cuprous aluminum tetrachloride in P2/m, no. 10, +2.4% [100] uniaxial strain, lateral dimensions fixed / PBE+D3(BJ) / energy difference ΔE with respect to the unstrained lattice: 0.579 meV/atom / stress along the uniaxial loading direction (positive for tension): 0.529 GPa
CdPbSeTe in P3m1, no. 156 / PET-OMAD-S (machine-learned potential) / min. optical phonon freq. at Γ (imag. as negative): 11.44 cm⁻¹